First-principles data

r2SCAN run on Ac3O4I in P4/mmm, No. 123, Se-on-I substitution (Se_I), sublattice concentration 1/4 finished: substitution energy = 2.21 eV